DFT results

alpha-mercury sulfide by r2SCAN+D3(BJ) → a 4.184 Å, c 9.556 Å, mass density 7.999 g cm⁻³, average nearest-neighbor distance 2.388 Å, distance from mercury to the closest atom in its first coordination shell 2.388 Å, first-shell Hg bond distance (max.) 2.388 Å; vs measured: a = 4.149, c = 9.495 Å (α, cinnabar), density = 8.2 g/cm³ (cinnabar)
MnCo2In (Fm-3m) by GGA-PBEsol → E_f 0.08 eV per atom
tantalum tungsten titanium sulfide (TaWTi2S8) (P3m1, #156) by rVV10 → bulk modulus K 51 GPa
GePb3SiC4Sn (P1, #1) by HSE → E_f 0.97 eV per atom
rubidium cadmium lanthanum fluoride (RbCdLaF6) (P312, #149) by GGA-PBEsol → C33 17.69 GPa, C44 9.79 GPa, Poisson's ratio (Voigt–Reuss–Hill average) 0.325, polycrystalline longitudinal sound velocity 2.943 km/s, vt (polycrystal) 1.499 km/s, elastic Debye temperature θD 181.0 K
SnSbAs2 (Cm, #8) by PET-OMAD-S (machine-learned potential) → E_f -0.04 eV per atom
Al6P3AsSb2 (P3m1, #156) by r²SCAN → calculated lowest direct band-gap energy E_dir 0.519 eV
Ba2CaZn3O3S3 (R3, #146), -4.5% biaxial strain in (0001), no Poisson relaxation by r²SCAN (remark: without LO-TO splitting) → highest optical phonon frequency at Γ 588 cm⁻¹